Computed values

Crystal, Space group, Theory, D(E) averaged from about 0.2 eV below to about 0.2 eV above EF [states/eV per atom]
PtNi2Si6, I4/mmm, MS2, 0.286